DFT results

formula	space group	theory	result
Tl2CeU3O12	R-3m	r²SCAN	splitting of the top two valence bands 0.00 eV
NaCaBiF6	P3	r²SCAN	average atomic basin volume of sodium from Bader analysis 8.5 Å3; average atomic basin volume of calcium from Bader analysis 11.2 Å3; average atomic basin volume of bismuth from Bader analysis 15.1 Å3; average atomic basin volume of fluorine from Bader analysis 13.4 Å3
La₃PtBi	No. 62	r²SCAN+rVV10	D(E_F) with spin-orbit interaction 0.77 per eV per atom
RhS2Br12	R-3m	r²SCAN+rVV10	EFG tensor eigenvalue V_zz for Rh 6.80 ×10²¹ V/m²; electric field gradient asymmetry η at the rhodium nucleus 0.00; EFG tensor eigenvalue V_zz for S -10.1 ×10²¹ V/m²; electric field gradient asymmetry η at the sulfur nucleus 0.00; S quadrupolar coupling magnitude 16.9 MHz; highest NQR transition frequency for S 8.44 MHz
Rb₂BO₃	No. 194	HSE	computed minimum direct energy gap 2.14 eV
Sc₃Zn₃N	No. 227	r²SCAN	electron count per formula unit in the interstitial region 0.18
NdScSb	I4/mmm	r²SCAN+rVV10	E_f -1.04 eV/atom
LaPd	No. 62	r²SCAN	ratio of absorption cross-section to particle volume for a small sphere suspended in water at wavelengths of 400 to 700 nm 18 μm²/μm³; ratio of absorption cross-section to particle volume for a small sphere suspended in water at wavelengths of 700 to 1350 nm 6.7 μm²/μm³